DFT-PBE gives β-LiAlH4 (+2% [001] uniaxial strain) a directional harmonic mean hole mass ⟨1/mh*⟩⁻¹ of 4.611 mₑ.
DFT (LDA) gives AlCl3 (C2/m) (-1.2% biaxial strain in the (001) plane) a directional harmonic mean hole mass ⟨1/mh*⟩⁻¹ of 1.498 mₑ.
PBE+D3(BJ) predicts that ordered Cd0.5Zn0.5SnO3 (R3) has a directional harmonic mean hole mass ⟨1/mh*⟩⁻¹ of 2.671 mₑ.
DFT (LDA) gives Sc2In3AlN6 (Cm) a directional harmonic mean hole mass ⟨1/mh*⟩⁻¹ of 0.540 mₑ.